{"compound": "Cs2KCu2Cl6", "space_group": "C2/m", "method": "r²SCAN+U+rVV10", "shortest Cu–Cl distance [Å]": 2.19, "shortest K–Cl distance [Å]": 3.02, "shortest Cs–Cl distance [Å]": 3.44}
{"compound": "AcScUO6", "space_group": "P-31c", "method": "DFT (r2SCAN)", "shortest U–O distance [Å]": 2.08, "shortest Sc–O distance [Å]": 2.11, "shortest Ac–O distance [Å]": 2.55}
{"compound": "La6AgGa5", "space_group": "Immm", "method": "DFT (r2SCAN)", "shortest La–Ga distance [Å]": 3.25, "shortest La–Ag distance [Å]": 3.30}
{"compound": "LaFe3(BO3)4 (lanthanum iron borate)", "space_group": "R32", "method": "r²SCAN+U", "shortest B–O distance [Å]": 1.37, "shortest Fe–O distance [Å]": 1.96, "shortest La–O distance [Å]": 2.44}
{"compound": "Rb2B12H12 (rubidium dodecahydro-closo-dodecaborate)", "space_group": "Fm-3", "method": "DFT (r2SCAN)", "shortest B–H distance [Å]": 1.20, "shortest Rb–H distance [Å]": 2.98}
{"compound": "Pt2PoO4", "space_group": "I4_1/a", "method": "DFT (r2SCAN)", "shortest Pt–O distance [Å]": 2.04, "shortest Po–O distance [Å]": 2.37}
{"compound": "K2TcBr4Cl2", "space_group": "C2/m", "method": "r²SCAN+rVV10", "shortest Tc–Cl distance [Å]": 2.36, "shortest Tc–Br distance [Å]": 2.52, "shortest K–Cl distance [Å]": 3.17}
{"compound": "KGdBeF6", "space_group": "P2_1/m", "method": "DFT (r2SCAN)", "shortest Be–F distance [Å]": 1.53, "shortest Gd–F distance [Å]": 2.28, "shortest K–F distance [Å]": 2.74}